Calculations on the (10-10) surface plane of Y3PdAl5 [P-62m, hexagonal] (18.1 Å thick) with PBEsol yield a D(E) averaged from about 0.2 eV below to about 0.2 eV above EF of 0.574 states/eV per atom.
Calculations on a (100) film of PdAg3 (about 12 Å thick ({0001} on the underlying hexagonal axes), with Zn for the outermost Ag) with HSE06 yield a D(E) averaged from about 0.2 eV below to about 0.2 eV above EF of 0.311 states/eV per atom.
With r2SCAN, we obtain for the (110) surface plane of Sc4FeAl3 [P4/mmm, tetragonal] (11.3 Å thick) a D(E) averaged from about 0.2 eV below to about 0.2 eV above EF of 0.710 states/eV per atom.
Calculations on the (110) surface plane of InSn2Se4 [I-42d, tetragonal] (3.5 Å thick) with r2SCAN yield a D(E) averaged from about 0.2 eV below to about 0.2 eV above EF of 0.395 states/eV per atom.
Calculations on the (0001) surface plane of Ir2CuAl4 [R-3m, rhombohedral] (13.3 Å thick) with HSE06 (remark: doubtful: the k-mesh, or the interpolation on it, may be too coarse) yield a D(E) averaged from about 0.2 eV below to about 0.2 eV above EF of 0.176 states/eV per atom.
Calculations on the (010) surface plane of TaSn2 [Fddd, orthorhombic] (4.9 Å thick) with r2SCAN+SOC yield a D(E) averaged from about 0.2 eV below to about 0.2 eV above EF of 0.680 states/eV per atom.
With r2SCAN, we obtain for the (110) surface plane of YRhPdZn [F-43m, cubic] (4.5 Å thick) a D(E) averaged from about 0.2 eV below to about 0.2 eV above EF of 0.409 states/eV per atom.
Calculations on the (010) surface plane of La2PdNiCu [P21/m, monoclinic] (4.1 Å thick) with HSE06 yield a D(E) averaged from about 0.2 eV below to about 0.2 eV above EF of 0.736 states/eV per atom.
Calculations on La2Sc2BiSb [I4mm, tetragonal] with PBEsol yield a D(E) averaged from about 0.2 eV below to about 0.2 eV above EF of 1.470 states/eV per atom, a G_VRH of 30.98 GPa, a VRH Young's modulus of 80.25 GPa, a C11 of 96.70 GPa, a C12 of 52.37 GPa and a C13 of 42.25 GPa.
With r2SCAN, we obtain for the (101) surface of Nb2Rh [I4/mcm] (10.0 Å film) a D(E) averaged from about 0.2 eV below to about 0.2 eV above EF of 1.074 states/eV per atom.
With optPBE-vdW, we obtain for Rh8Sn [I4/mmm] a D(E) averaged from about 0.2 eV below to about 0.2 eV above EF of 1.606 states/eV per atom.
With PBEsol, we obtain for TiMoN2 [P-3m1, trigonal] a D(E) averaged from about 0.2 eV below to about 0.2 eV above EF of 0.282 states/eV per atom and an average Fermi velocity of 3.431 10⁵ m/s.
Calculations on the (110) surface of V2WRh [P4/mmm] (8.6 Å film) with r2SCAN+SOC yield a D(E) averaged from about 0.2 eV below to about 0.2 eV above EF of 0.931 states/eV per atom.
Calculations on Au5BiS4 [P-1] with PBEsol yield a D(E) averaged from about 0.2 eV below to about 0.2 eV above EF of 0.052 states/eV per atom, a G_VRH of 12.70 GPa, a VRH Young's modulus of 33.49 GPa, a Hill-averaged Poisson ratio of 0.319, a polycrystalline longitudinal sound velocity of 2.199 km/s and a polycrystalline transverse sound velocity of 1.134 km/s.
Calculations on the (0001) surface plane of RuCu2Al6 [P-3m1, trigonal] (10.2 Å thick) with HSE06 yield a D(E) averaged from about 0.2 eV below to about 0.2 eV above EF of 0.376 states/eV per atom.
Calculations on the (100) surface plane of Fr2WOCl5 [I4mm, tetragonal] (10.7 Å thick) with HSE06 yield a D(E) averaged from about 0.2 eV below to about 0.2 eV above EF of 0.516 states/eV per atom.